Relaxed structures from a DFT study of these cases:
- a regular Si-Si bond with added F near the interface of SiO2 on Si(001) (model 2)
- a regular Si-Si bond near the interface of SiO2 on Si(001) (model 2)

They can include metastable forms and reference structures, such as a clean host or a free molecule. Learned potentials proposed many of the starting structures, and made any amorphous part.

A periodic cell (FH6O84Si167, charge -1), relaxed in r2SCAN:
258
Lattice="12.1738 0 0 0 12.1738 0 0.0833 -0.0539 29.9199" pbc="T T T"
H 12.113 8.179 0.046
Si 9.061 6.95 0.189
Si 7.018 10.749 0.53
O 7.841 7.93 0.645
Si 4.099 5.243 0.654
Si 0.924 0.409 0.811
O 8.6 5.57 0.901
O 3.837 6.792 1.042
H 3.524 1.233 1.083
Si 10.057 3.008 1.088
Si 11.153 7.755 1.08
O 2.031 11.419 1.132
Si 4.907 1.763 1.204
Si 0.019 4.099 1.218
Si 10.897 11.644 1.247
Si 7.304 8.837 1.925
O 2.97 9.095 1.871
Si 6.134 0.052 2.203
Si 8.722 4.593 2.214
Si 1.123 2.332 2.293
Si 4.723 3.756 2.36
Si 3.523 7.645 2.402
Si 2.499 10.559 2.445
Si 9.908 1.147 2.474
Si 12.041 6.069 2.458
Si 10.979 9.654 2.453
Si 6.727 4.27 3.521
Si 5.572 7.994 3.491
Si 7.915 0.658 3.628
Si 9.017 9.184 3.608
Si 4.339 11.491 3.604
Si 2.946 3 3.673
Si 1.782 6.673 3.697
Si 10.256 5.457 3.81
Si 0.622 10.218 3.818
Si 11.633 1.808 3.869
Si 6.113 6.12 4.885
Si 3.663 1.156 4.968
Si 7.293 2.474 4.981
Si 2.375 4.832 5.043
Si 9.62 7.345 5.035
Si 4.923 9.706 5.004
Si 8.474 10.986 5.008
Si 10.953 3.651 5.149
Si 0.033 12.1 5.121
Si 1.204 8.425 5.16
Si 5.472 1.821 6.342
Si 4.274 5.471 6.301
Si 1.879 0.554 6.409
Si 9.095 3.027 6.419
Si 7.838 6.695 6.395
Si 11.483 7.879 6.425
Si 3.087 9.086 6.394
Si 6.688 10.349 6.396
Si 10.318 11.531 6.394
Si 0.6 4.263 6.477
Si 6.077 0.001 7.73
Si 4.863 3.649 7.709
Si 3.661 7.262 7.739
Si 9.72 1.184 7.755
Si 1.233 2.389 7.762
Si 8.481 4.865 7.759
Si 12.123 6.08 7.811
Si 7.259 8.518 7.761
Si 10.918 9.719 7.773
Si 2.465 10.91 7.767
Si 7.902 0.571 9.104
Si 11.569 1.765 9.11
Si 3.049 3.025 9.11
Si 6.667 4.241 9.119
Si 1.813 6.705 9.116
Si 5.444 7.907 9.128
Si 9.09 9.105 9.116
Si 0.602 10.32 9.107
Si 4.274 11.559 9.113
Si 10.301 5.449 9.15
Si 3.649 1.188 10.486
Si 7.267 2.378 10.457
Si 10.93 3.584 10.457
Si 2.422 4.861 10.451
Si 6.073 6.087 10.474
Si 9.708 7.304 10.487
Si 1.205 8.524 10.504
Si 4.845 9.745 10.488
Si 8.501 10.927 10.48
Si 12.177 12.12 10.505
Si 9.101 2.941 11.8
Si 0.586 4.236 11.787
Si 4.244 5.476 11.819
Si 7.887 6.722 11.844
Si 6.671 10.357 11.837
Si 1.844 0.542 11.873
Si 5.465 1.776 11.861
Si 11.527 7.92 11.854
Si 3.02 9.172 11.87
Si 10.34 11.478 11.855
Si 1.236 2.42 13.13
Si 8.49 4.811 13.07
Si 12.113 6.054 13.137
Si 9.677 1.103 13.193
Si 4.876 3.641 13.165
Si 3.659 7.325 13.153
Si 7.304 8.584 13.216
Si 10.956 9.704 13.319
Si 6 12.111 13.262
Si 2.42 10.929 13.362
Si 11.573 1.75 14.413
Si 1.776 6.735 14.411
Si 3.061 3.024 14.505
Si 6.726 4.256 14.493
Si 10.253 5.41 14.454
Si 5.47 7.976 14.527
Si 7.84 0.496 14.597
Si 9.095 9.156 14.682
Si 0.578 10.312 14.77
Si 4.267 11.445 14.772
Si 10.957 3.551 15.729
Si 2.537 4.971 15.705
Si 7.377 2.443 15.831
Si 6.327 6.184 15.774
Si 9.354 7.108 15.846
Si 12.129 0.119 15.997
Si 3.661 1.257 15.954
Si 1.095 8.328 16.02
Si 4.687 9.482 16.178
Si 8.438 10.953 16.164
O 7.833 6.632 16.409
Si 0.572 4.45 16.916
Si 4.279 5.969 17.024
Si 11.392 7.237 17.115
Si 10.076 0.256 17.224
Si 5.566 1.96 17.202
Si 9.338 2.582 17.156
Si 1.775 0.892 17.322
O 11.882 5.728 17.487
Si 6.664 9.891 17.502
Si 2.945 7.904 17.573
O 6.099 0.777 18.172
O 5.333 3.237 18.186
H 2.134 11.938 18.22
F 1.979 6.761 18.381
Si 1.436 2.983 18.482
O 9.133 3.346 18.626
O 11.255 7.936 18.573
Si 4.264 4.351 18.693
O 2.875 3.559 19.002
O 3.213 8.747 18.984
Si 6.027 11.562 18.985
O 9.975 10.143 19.112
Si 7.199 8.382 19.349
Si 10.509 11.645 19.375
O 6.235 7.058 19.486
O 8.768 7.903 19.523
Si 10.218 8.625 19.57
O 4.542 11.448 19.639
O 0.457 2.902 19.777
O 12.077 11.698 19.848
O 4.794 4.926 20.116
Si 8.896 3.18 20.221
O 7.095 11.648 20.216
O 7.895 1.944 20.486
O 9.661 0.03 20.647
Si 3.014 8.421 20.561
H 6.875 9.183 20.555
Si 5.345 6.343 20.655
O 2.335 0.043 20.82
Si 8.127 0.427 20.996
O 10.3 2.871 20.958
O 8.228 4.471 20.952
O 1.485 8.053 20.964
O 10.976 8.688 20.992
Si 3.692 11.331 20.998
O 4.085 7.29 21.054
Si 11.887 2.744 21.188
Si 0.757 12.11 21.172
O 3.349 9.796 21.345
Si 12.23 7.952 21.707
O 0.163 1.31 21.785
O 11.796 6.397 21.761
O 6.292 5.965 21.93
O 4.592 11.866 22.228
O 0.121 3.858 22.271
Si 7.33 4.766 22.28
O 0.652 10.973 22.293
H 7.93 0.308 22.445
O 6.583 3.392 22.741
Si 12.03 5.304 22.91
O 0.11 8.628 23.196
O 8.24 5.205 23.559
Si 12.219 10.207 23.557
O 1.165 5.777 23.715
Si 4.596 0.063 23.789
O 10.708 10.754 23.782
O 4.939 1.631 23.867
O 10.811 5.337 23.961
Si 6.134 2.667 24.117
O 3.134 11.92 24.412
Si 9.438 4.802 24.577
O 5.704 11.43 24.634
O 9.587 3.189 24.715
O 7.361 1.867 24.829
O 8.205 10.675 24.774
O 5.573 6.405 24.944
O 6.323 8.912 24.947
O 0.954 10.501 24.877
O 3.244 5.176 25.017
Si 9.733 11.11 25.018
O 5.569 3.803 25.108
O 9.694 0.552 25.23
Si 1.66 5.388 25.182
Si 6.725 10.423 25.346
Si 8.868 1.933 25.43
Si 4.756 5.125 25.499
Si 2.381 10.982 25.482
O 0.969 3.969 25.604
Si 6.046 7.634 25.875
O 3.309 9.712 25.871
O 9.208 5.47 26.043
O 1.301 6.609 26.194
O 10.306 10.183 26.214
O 2.904 2.448 26.584
O 7.385 7.256 26.697
O 0.445 1.549 26.81
Si 1.366 2.907 26.768
O 4.875 7.943 26.946
O 2.151 11.753 26.883
O 8.802 2.252 27.013
O 6.669 10.553 26.98
O 4.737 5.197 27.117
H 3.618 2.679 27.189
Si 8.285 6.034 27.247
Si 3.728 9.018 27.282
O 12.019 8.498 27.481
Si 1.098 7.43 27.578
Si 11.127 9.87 27.559
Si 0.901 0.227 27.666
O 7.312 4.829 27.749
O 12.006 11.203 27.849
O 2.427 8.304 27.922
O 5.431 2.939 28.068
O 1.11 3.694 28.141
Si 5.777 4.53 28.145
O 5.506 0.315 28.252
O 4.4 10.087 28.311
Si 5.825 10.886 28.352
O 9.273 0.153 28.48
Si 8.884 1.727 28.522
O 9.156 6.601 28.498
O 0.925 6.283 28.729
O 9.999 9.784 28.747
Si 5.866 1.695 29.029
O 1.265 0.745 29.161
O 7.461 1.842 29.275
Si 1.305 4.787 29.293
O 9.89 2.641 29.395
O 5.494 5.134 29.609
Si 9.384 11.093 29.568
O 2.884 4.707 29.724

A periodic cell (FH6O84Si167, net moment 1 μB), relaxed in r2SCAN:
258
Lattice="12.1738 0 0 0 12.1738 0 0.0833 -0.0539 29.9199" pbc="T T T"
H 12.118 8.185 0.045
Si 9.063 6.957 0.192
Si 7.018 10.755 0.526
O 7.844 7.939 0.646
Si 4.095 5.25 0.653
Si 0.924 0.414 0.806
O 8.599 5.58 0.908
O 3.838 6.799 1.042
H 3.517 1.236 1.097
Si 10.056 3.015 1.088
Si 11.156 7.762 1.078
O 2.032 11.426 1.13
Si 4.901 1.767 1.205
Si 0.019 4.105 1.212
Si 10.898 11.65 1.245
Si 7.305 8.846 1.923
O 2.972 9.102 1.871
Si 6.136 0.059 2.199
Si 8.723 4.599 2.216
Si 1.123 2.338 2.288
Si 4.723 3.762 2.358
Si 3.525 7.652 2.399
Si 10.982 9.661 2.45
Si 2.501 10.567 2.441
Si 9.91 1.154 2.473
Si 12.043 6.075 2.453
Si 6.727 4.276 3.518
Si 5.575 8 3.487
Si 7.917 0.664 3.624
Si 9.02 9.192 3.604
Si 4.342 11.498 3.6
Si 2.946 3.005 3.669
Si 1.784 6.678 3.693
Si 10.26 5.463 3.807
Si 0.624 10.225 3.814
Si 11.636 1.815 3.865
Si 6.115 6.126 4.88
Si 3.666 1.163 4.964
Si 7.295 2.481 4.977
Si 2.378 4.838 5.038
Si 9.625 7.354 5.029
Si 4.926 9.713 5
Si 8.478 10.994 5.003
Si 10.958 3.658 5.145
Si 0.037 12.107 5.116
Si 1.209 8.431 5.154
Si 5.475 1.828 6.338
Si 4.277 5.477 6.294
Si 1.882 0.561 6.405
Si 9.098 3.035 6.413
Si 7.843 6.704 6.385
Si 11.488 7.886 6.417
Si 3.09 9.092 6.389
Si 6.692 10.356 6.39
Si 10.322 11.539 6.389
Si 0.604 4.269 6.472
Si 6.085 0.007 7.725
Si 9.727 1.192 7.748
Si 4.865 3.656 7.703
Si 8.488 4.877 7.748
Si 3.664 7.269 7.732
Si 1.235 2.396 7.758
Si 12.13 6.088 7.803
Si 7.264 8.526 7.753
Si 10.925 9.726 7.764
Si 2.469 10.916 7.76
Si 7.911 0.578 9.097
Si 11.572 1.774 9.108
Si 3.05 3.033 9.104
Si 6.673 4.255 9.104
Si 10.309 5.455 9.14
Si 1.819 6.712 9.11
Si 5.448 7.914 9.118
Si 9.097 9.109 9.105
Si 0.606 10.327 9.1
Si 4.278 11.568 9.104
Si 7.281 2.396 10.436
Si 2.423 4.869 10.446
Si 3.652 1.195 10.478
Si 10.933 3.595 10.455
Si 6.077 6.097 10.464
Si 9.72 7.31 10.475
Si 1.209 8.532 10.496
Si 4.85 9.753 10.476
Si 8.518 10.931 10.471
Si 12.181 12.126 10.498
Si 5.476 1.809 11.829
Si 9.103 2.951 11.797
Si 0.588 4.243 11.786
Si 4.248 5.483 11.809
Si 7.9 6.72 11.825
Si 11.536 7.924 11.849
Si 6.679 10.366 11.818
Si 1.845 0.549 11.866
Si 3.025 9.185 11.857
Si 10.354 11.477 11.857
Si 1.235 2.424 13.126
Si 8.485 4.818 13.072
Si 12.106 6.059 13.136
Si 3.642 7.331 13.135
Si 6.042 -0.02 13.212
Si 9.689 1.109 13.181
Si 4.879 3.654 13.16
Si 7.335 8.593 13.183
Si 10.978 9.701 13.327
Si 2.418 10.932 13.355
Si 11.579 1.744 14.407
Si 1.774 6.728 14.41
Si 3.063 3.029 14.492
Si 6.72 4.263 14.503
Si 10.248 5.409 14.457
Si 5.49 7.947 14.469
Si 7.855 0.514 14.589
Si 9.104 9.16 14.677
Si 4.282 11.556 14.694
Si 0.597 10.311 14.803
Si 10.947 3.539 15.719
Si 2.515 4.955 15.701
Si 7.385 2.449 15.837
Si 6.316 6.201 15.783
Si 9.337 7.111 15.841
Si 12.134 0.123 16.005
Si 3.663 1.292 15.966
Si 1.079 8.286 16.041
Si 4.982 9.662 15.963
Si 8.474 10.974 16.148
O 7.815 6.651 16.421
Si 0.553 4.422 16.919
Si 4.254 5.942 17.03
Si 11.354 7.217 17.123
Si 10.09 0.265 17.24
Si 5.578 1.97 17.207
Si 9.342 2.586 17.165
Si 1.779 0.885 17.327
O 11.849 5.705 17.463
Si 6.737 9.921 17.538
Si 2.705 7.614 17.759
O 6.081 0.78 18.181
O 5.361 3.252 18.188
H 2.149 11.926 18.212
Si 1.436 2.967 18.493
O 9.144 3.36 18.625
F 1.853 6.498 18.595
O 11.26 7.912 18.584
Si 4.268 4.332 18.709
O 2.887 3.526 18.998
O 3.096 8.61 19
Si 6.021 11.575 19.006
O 9.971 10.123 19.103
Si 7.213 8.363 19.37
Si 10.501 11.627 19.386
O 6.221 7.064 19.496
O 8.777 7.877 19.527
Si 10.223 8.611 19.581
O 4.527 11.417 19.622
O 0.466 2.889 19.789
O 12.068 11.681 19.853
O 4.785 4.928 20.124
Si 8.903 3.18 20.222
O 7.069 11.656 20.245
O 7.9 1.939 20.462
Si 2.987 8.383 20.62
H 6.899 9.191 20.556
O 9.644 0.003 20.652
Si 5.349 6.335 20.677
O 2.324 0.029 20.809
Si 8.121 0.434 21.01
O 10.304 2.85 20.952
O 8.238 4.467 20.955
O 1.473 8.014 21.045
O 10.979 8.689 20.999
Si 3.682 11.324 20.993
O 4.089 7.279 21.088
Si 11.889 2.729 21.2
Si 0.749 12.091 21.18
O 3.341 9.785 21.32
O 0.159 1.292 21.791
O 11.746 6.388 21.79
Si 12.199 7.937 21.759
O 6.307 5.956 21.934
O 4.584 11.852 22.217
O 0.117 3.85 22.274
Si 7.348 4.759 22.292
O 0.652 10.944 22.291
H 7.929 0.337 22.459
O 6.601 3.384 22.745
Si 12.023 5.29 22.93
O 0.066 8.626 23.236
O 8.259 5.211 23.559
Si 12.206 10.213 23.576
O 1.168 5.779 23.704
Si 4.591 0.058 23.782
O 4.937 1.626 23.839
O 10.704 10.784 23.784
O 10.824 5.312 23.998
Si 6.13 2.659 24.118
O 3.13 11.918 24.402
Si 9.437 4.795 24.597
O 5.701 11.424 24.619
O 9.566 3.182 24.723
O 7.345 1.853 24.838
O 8.2 10.677 24.765
O 5.592 6.396 24.946
O 6.323 8.909 24.943
O 0.952 10.51 24.882
O 3.249 5.197 25.005
Si 9.724 11.115 25.026
O 5.556 3.796 25.099
Si 1.665 5.397 25.177
O 9.682 0.553 25.254
Si 6.722 10.421 25.341
Si 8.849 1.93 25.447
Si 4.758 5.126 25.497
Si 2.383 10.987 25.484
O 0.98 3.974 25.595
Si 6.05 7.633 25.876
O 3.31 9.716 25.868
O 9.203 5.47 26.054
O 1.297 6.616 26.186
O 10.302 10.176 26.209
O 2.912 2.453 26.576
O 7.387 7.266 26.706
O 0.45 1.556 26.802
Si 1.373 2.912 26.761
O 4.87 7.939 26.937
O 2.156 11.761 26.883
O 8.777 2.26 27.024
O 6.665 10.559 26.973
O 4.733 5.191 27.115
H 3.623 2.684 27.184
Si 8.282 6.041 27.257
Si 3.728 9.017 27.278
O 12.018 8.502 27.478
Si 1.096 7.434 27.573
Si 11.126 9.874 27.556
Si 0.9 0.234 27.66
O 7.308 4.835 27.754
O 12.004 11.21 27.836
O 2.425 8.306 27.918
O 5.435 2.939 28.069
O 1.115 3.699 28.134
Si 5.774 4.532 28.146
O 5.502 0.316 28.253
O 4.402 10.084 28.308
Si 5.823 10.888 28.347
O 9.272 0.159 28.481
Si 8.875 1.731 28.531
O 9.158 6.604 28.503
O 0.921 6.286 28.722
O 10.001 9.791 28.746
Si 5.861 1.694 29.031
O 1.262 0.75 29.157
O 7.455 1.836 29.293
Si 1.304 4.792 29.286
O 9.882 2.648 29.398
O 5.49 5.138 29.609
Si 9.385 11.098 29.567
O 2.879 4.713 29.727

A periodic cell (FH6O84Si167, charge -1), relaxed in r2SCAN:
258
Lattice="12.1738 0 0 0 12.1738 0 0.0833 -0.0539 29.9199" pbc="T T T"
H 12.108 8.187 0.054
Si 9.062 6.958 0.202
Si 7.024 10.755 0.536
O 7.841 7.941 0.647
Si 4.094 5.244 0.663
Si 0.921 0.42 0.819
O 8.591 5.581 0.911
O 3.824 6.793 1.044
H 3.512 1.235 1.092
Si 10.048 3.018 1.084
Si 11.151 7.764 1.091
O 2.027 11.427 1.134
Si 4.897 1.762 1.212
Si 0.012 4.105 1.221
Si 10.897 11.653 1.257
Si 7.301 8.844 1.931
O 2.966 9.104 1.868
Si 6.128 0.055 2.208
Si 8.716 4.599 2.221
Si 1.115 2.341 2.301
Si 4.718 3.758 2.367
Si 3.516 7.653 2.402
Si 2.494 10.566 2.447
Si 9.896 1.159 2.472
Si 12.036 6.074 2.463
Si 10.974 9.663 2.462
Si 6.721 4.278 3.528
Si 5.566 8.001 3.492
Si 7.907 0.668 3.632
Si 9.01 9.193 3.615
Si 4.33 11.498 3.61
Si 2.938 3.008 3.68
Si 1.777 6.683 3.698
Si 10.249 5.465 3.815
Si 0.617 10.228 3.823
Si 11.619 1.82 3.87
Si 6.105 6.13 4.891
Si 3.653 1.164 4.974
Si 7.282 2.483 4.988
Si 2.37 4.846 5.044
Si 9.612 7.354 5.041
Si 4.915 9.712 5.007
Si 8.467 10.998 5.013
Si 0.02 12.112 5.12
Si 10.943 3.662 5.154
Si 1.195 8.432 5.163
Si 4.266 5.482 6.306
Si 1.861 0.569 6.41
Si 5.46 1.833 6.35
Si 9.084 3.038 6.426
Si 7.83 6.706 6.403
Si 11.473 7.892 6.429
Si 3.077 9.092 6.394
Si 6.679 10.359 6.399
Si 10.31 11.545 6.401
Si 0.593 4.282 6.474
Si 6.07 0.011 7.733
Si 4.851 3.662 7.721
Si 3.65 7.272 7.745
Si 9.715 1.198 7.762
Si 1.222 2.413 7.759
Si 8.471 4.876 7.767
Si 12.11 6.092 7.814
Si 7.251 8.532 7.768
Si 10.903 9.729 7.778
Si 2.443 10.917 7.756
Si 7.898 0.576 9.109
Si 11.564 1.801 9.113
Si 3.029 3.045 9.12
Si 6.658 4.249 9.13
Si 1.797 6.72 9.118
Si 5.435 7.916 9.131
Si 9.078 9.12 9.129
Si 0.586 10.333 9.107
Si 4.251 11.564 9.093
Si 10.289 5.466 9.158
Si 3.635 1.188 10.469
Si 7.273 2.384 10.463
Si 10.913 3.611 10.479
Si 2.386 4.881 10.466
Si 6.073 6.1 10.482
Si 9.692 7.316 10.498
Si 1.172 8.532 10.507
Si 4.832 9.763 10.474
Si 8.499 10.944 10.499
Si 12.168 12.15 10.486
Si 5.459 1.751 11.833
Si 9.086 2.973 11.832
Si 0.547 4.287 11.831
Si 4.231 5.484 11.806
Si 3 9.187 11.843
Si 6.658 10.338 11.834
Si 1.833 0.56 11.86
Si 7.876 6.734 11.866
Si 11.493 7.956 11.872
Si 10.357 11.515 11.854
Si 1.219 2.436 13.122
Si 4.854 3.613 13.111
Si 8.471 4.836 13.119
Si 3.628 7.342 13.129
Si 9.695 1.135 13.206
Si 11.999 6.092 13.199
Si 7.365 8.611 13.23
Si 10.878 9.739 13.319
Si 2.407 10.934 13.346
Si 6.029 12.108 13.255
Si 11.598 1.764 14.447
Si 1.741 6.729 14.381
Si 3.067 2.997 14.467
Si 6.655 4.227 14.469
Si 5.482 7.958 14.466
Si 7.862 0.51 14.601
Si 10.154 5.457 14.593
Si 9.149 9.021 14.718
Si 0.553 10.34 14.738
Si 4.266 11.476 14.747
Si 2.47 4.928 15.636
Si 6.062 6.106 15.745
Si 7.386 2.454 15.835
Si 10.953 3.56 15.757
Si 12.155 0.12 16.007
Si 3.671 1.261 15.952
Si 1.305 8.417 15.977
Si 4.932 9.554 16.123
Si 8.536 10.93 16.061
O 7.465 6.448 16.598
Si 8.956 5.761 16.734
F 10.441 7.515 16.824
Si 0.608 4.405 16.928
Si 4.062 5.987 17.013
Si 10.089 0.239 17.19
Si 5.57 1.977 17.187
Si 9.348 2.563 17.185
Si 1.808 0.869 17.338
Si 3.287 8.255 17.299
Si 11.958 7.378 17.397
Si 6.843 9.951 17.515
O 0.118 5.826 17.639
O 5.285 3.315 18.075
H 2.196 11.9 18.205
O 6.054 0.852 18.255
Si 1.468 2.949 18.51
O 9.132 3.124 18.736
Si 4.242 4.386 18.692
O 11.695 7.98 18.867
O 2.989 8.534 18.906
Si 6.062 11.588 18.983
O 2.877 3.584 19.081
O 10.153 10.095 19.056
Si 7.43 8.39 19.326
Si 10.569 11.637 19.331
O 8.998 7.84 19.409
O 6.37 7.143 19.496
Si 10.415 8.619 19.619
O 4.568 11.367 19.602
O 0.448 2.885 19.778
O 12.126 11.747 19.838
O 4.908 4.971 20.049
O 7.088 11.649 20.244
Si 8.918 3.095 20.332
Si 2.983 8.347 20.517
O 9.683 -0.038 20.602
Si 5.447 6.386 20.611
H 7.253 9.197 20.555
O 7.925 1.89 20.739
O 2.38 0.042 20.814
O 8.253 4.436 20.973
O 4.145 7.297 20.966
O 1.505 7.932 21.035
Si 3.709 11.287 20.961
Si 8.173 0.328 21.065
O 10.338 2.849 21.063
O 10.991 8.737 21.123
Si 11.932 2.737 21.221
O 3.3 9.755 21.227
Si 0.801 12.115 21.176
O 0.237 1.313 21.819
O 11.742 6.408 21.83
Si 0.072 7.943 21.794
O 6.356 6.004 21.909
O 4.608 11.75 22.218
O 0.194 3.876 22.268
Si 7.361 4.784 22.292
O 0.679 10.96 22.28
H 8.032 0.059 22.498
O 6.562 3.45 22.766
Si 12.048 5.294 22.944
O 0.181 8.639 23.267
O 8.282 5.218 23.563
Si 0.077 10.23 23.574
O 1.184 5.799 23.725
Si 4.626 0.025 23.762
O 4.97 1.595 23.773
O 10.734 10.767 23.783
O 10.852 5.281 24.017
Si 6.124 2.656 24.104
O 3.171 11.926 24.416
Si 9.451 4.787 24.603
O 5.736 11.411 24.62
O 9.573 3.174 24.733
O 7.353 1.851 24.806
O 8.229 10.637 24.775
O 6.336 8.887 24.944
O 0.971 10.564 24.89
O 3.261 5.209 25.025
O 5.627 6.355 24.955
Si 9.749 11.101 25.021
O 5.521 3.742 25.129
O 9.682 0.541 25.239
Si 1.677 5.402 25.194
Si 6.746 10.398 25.344
Si 8.847 1.917 25.437
Si 4.768 5.101 25.514
Si 2.408 11.008 25.497
O 0.996 3.975 25.599
Si 6.061 7.61 25.876
O 3.315 9.721 25.877
O 9.211 5.463 26.061
O 1.304 6.613 26.209
O 10.333 10.181 26.214
O 2.922 2.47 26.601
O 7.392 7.255 26.721
O 0.463 1.557 26.809
Si 1.379 2.918 26.774
O 4.865 7.922 26.918
O 2.185 11.779 26.9
O 8.759 2.236 27.017
O 6.684 10.544 26.975
O 4.749 5.186 27.13
H 3.628 2.689 27.219
Si 8.293 6.032 27.268
Si 3.74 9.01 27.278
O 12.033 8.504 27.492
Si 1.108 7.435 27.594
Si 11.145 9.878 27.567
Si 0.919 0.239 27.673
O 7.32 4.826 27.77
O 12.031 11.209 27.846
O 2.44 8.306 27.929
O 5.442 2.933 28.085
O 1.1 3.71 28.139
Si 5.785 4.525 28.165
O 5.515 0.307 28.25
O 4.426 10.068 28.309
Si 5.843 10.879 28.351
O 9.284 0.157 28.484
Si 8.875 1.725 28.53
O 9.168 6.602 28.512
O 0.933 6.292 28.745
O 10.013 9.795 28.749
Si 5.865 1.682 29.042
O 1.266 0.762 29.169
O 7.459 1.824 29.3
Si 1.305 4.791 29.302
O 9.877 2.657 29.388
O 5.495 5.137 29.623
Si 9.393 11.099 29.576
O 2.886 4.701 29.724
